Simulation summary

crystal  space group  case  method  result
Zr3Sc4MnN8  #166  wavelength: 633, thickness: 10  r²SCAN  color coordinate a* -3; CIE b* -17; CIELAB chroma 17; planar-surface αs 58 %; T_vis (daylight, 10 nm thick film) 81 %
ordered Cd0.5Zn0.5S  #160  -  rev-vdW-DF2  E_f -0.7 eV/atom
NbSn2AlO6  #146  -  HSE06 with spin-orbit coupling where it matters, at 300 K  density of states effective mass of holes calculated with the HSE06 hybrid functional 0.50 m₀
NbSc5N6  #12  -  r²SCAN  density 4.99 g/cm³; energy above the lowest-energy combination of other phases 23 meV atom⁻¹; cohesive energy (E_coh) 6.66 eV/atom; density of states at the Fermi energy 0.22 per eV per atom